DFT results

Crystal	Space group	Case	Method	Electron affinity [eV]	experiment
ecandrewsite (zinc metatitanate)	-	(0001) surface plane, 13.8 Å film	HSEsol	2.62	-
(100)-oriented ferroelectric orthorhombic hafnium(IV) oxide surface	-	7.9 Å film	HSE06@PBE	2.43	HfO2 (phase not stated): electron affinity 2.7 eV
Mg4Se3Te	Cm	(010) surface, 10.8 Å film	LDA	3.64	-
Ba3Zn2As4	C2/m	(010) surface, 4.5 Å film	PBE+D3(BJ)	2.28	-